Calculated properties

2×1 reconstruction of Si(100) saturated with one Cl per dimer atom, compared against amorphous SiO2 carrying 4.1 OH per nm², initial uptake of GeH4 with no inhibitor, precursor partial pressure 10 Pa by transition-state theory on r2SCAN+rVV10 (no better than guessing on published processes) (remark: this method missed its lab check on sticking probabilities; first steps on ideal surfaces, not a film's selectivity; one patch of a glass that a learned potential made; the limits are for a further step that takes 1 s or no time; the reference surface relaxed to a lower form; the slab has a lower form; this approach missed its lab check on selectivity; uptake on Cl-terminated Si is rough) => lower limit of the log10 uptake rate ratio (Cl-terminated Si/SiO2) at 400 °C -5.6, lower limit of the log10 uptake rate ratio (Cl-terminated Si/SiO2) at 500 °C -6.5, lower limit of the log10 uptake rate ratio (Cl-terminated Si/SiO2) at 600 °C -7.2, upper-bound log10 relative uptake rate on Cl-passivated Si with respect to SiO2 at 400 °C -0.5, upper-bound log10 relative uptake rate on Cl-passivated Si with respect to SiO2 at 500 °C -0.4, upper-bound log10 relative uptake rate on Cl-passivated Si with respect to SiO2 at 600 °C -0.3